DFT results

Task: estimate the r²SCAN result for a two-dimensional structure of HfPtS₂Te₂ (in-plane uniaxial ε = +3%, ⊥ shortest lattice translation) (remark: doubtful).
Answer: valence band maximum below the vacuum level 4.64 eV

Q: What does GW (G₀W₀@PBE) give for Hf₃S₄Se₂ (P3m1)?
A: The calculated electronic band gap is 1.24 eV.

Q: What does PBE+D3(BJ) give for BiInTa₂Se₈ (P2) (under 0.5 GPa)?
A: The unit-cell parameter a is 5.806 Å, the b lattice parameter is 7.839 Å, the lattice parameter c is 6.436 Å, the mass per unit volume is 7.469 g/cm^3, the average nearest-neighbor distance is 2.616 Å and the shortest Bi–X distance (X in the first shell) is 2.834 Å.

Task: estimate the PET-OMAD-S+D3(BJ) (machine-learned potential) result for Mo4S3Se2Te3 (Pm).
Answer: softest optical mode frequency at q = 0 (negative if unstable) 26.42 cm⁻¹